DFT results

amorphous InGaZnO4, Ga atom (bonded to 4 O; 3.28 Å from the defect) at an O vacancy holding one H (charge -1; as H on metal; the missing O was bonded to 1 In, 1 Ga and 2 Zn; nearest metals Zn at 1.9 Å, Zn at 2.1 Å, In at 2.7 Å, Ga at 2.7 Å and Zn at 3.1 Å) by LAK on r2SCAN geometries (remark: such values missed their lab check; a learned potential made the glass; metals trap two of the electrons, and in HSE06 such forms are almost never as stable as charge +1) → quadrupole coupling C_Q of ⁷¹Ga 16.4 MHz